Computed values

| crystal | space group | theory | lowest optical phonon frequency at Γ [1/cm] | top of the phonon spectrum at Γ with the LO–TO correction applied [1/cm] | largest principal static dielectric constant |
|---|---|---|---|---|---|
| BaIn2Te4 (barium indium telluride) | Cccm | r²SCAN+rVV10 | 31 | 196 | 13.7 |